DFT results

CsRbK2CuAs2 (space group R3m) | DFT-PBEsol | formation enthalpy -0.28 eV atom⁻¹
tetragonal Al2 Ga2 La1 (space group I4/mmm) | DFT (r2SCAN) | formation enthalpy -0.55 eV atom⁻¹
tetragonal Ni1 Pd1 Ti4 (space group P4/mmm) | hybrid DFT (HSE06) | formation enthalpy -0.39 eV atom⁻¹
tetragonal Hg2 S4 Si1 (space group I4̄2m) | r²SCAN+SOC | formation enthalpy -0.49 eV atom⁻¹
SrAgO2 (space group P4/mmm) | SCAN | formation enthalpy -1.74 eV atom⁻¹
Mg2Zn4Sb3As (space group Cm) | DFT (LDA) (remark: doubtful: it includes the strain energy of another functional's geometry) | formation enthalpy -0.13 eV atom⁻¹
HfNi2B2 (space group I4/mmm) | SevenNet-l3i5 (machine-learned potential) | formation enthalpy -0.69 eV atom⁻¹
orthorhombic O6 Pb1 Sr1 Ti2 (space group Pmm2) | LAK (remark: doubtful: it includes the strain energy of another functional's geometry) | formation enthalpy -3.07 eV atom⁻¹
orthorhombic C4 Mo1 Ti2 Zr1 (space group Pmmm) | DFT-PBEsol | formation enthalpy -0.69 eV atom⁻¹
Zn6HgSe3Te4 (space group R3m) | hybrid DFT (HSE06) | formation enthalpy -0.63 eV atom⁻¹
Ti3Nb3Si4 (space group Amm2) | DFT-PBEsol | formation enthalpy -0.81 eV atom⁻¹
rhombohedral Pt3 Se8 (space group R3̄) | SevenNet-0 (machine-learned potential) | formation enthalpy -0.27 eV atom⁻¹
monoclinic Ag2 Pb1 S2 Se2 Sn1 (space group C2) | WC (remark: doubtful: it includes the strain energy of another functional's geometry) | formation enthalpy -0.27 eV atom⁻¹
cubic As4 Ge3 (space group I4̄3d) | PET-OMat-S (machine-learned potential) | formation enthalpy 0.17 eV atom⁻¹
rhombohedral Li2 Na1 O3 (space group R32) | r²SCAN+D3(BJ)-ATM | formation enthalpy -1.31 eV atom⁻¹
hexagonal Cd2 Mn1 Te3 (space group P6₃mc) | SOGGA (remark: not the ground state) | formation enthalpy -0.16 eV atom⁻¹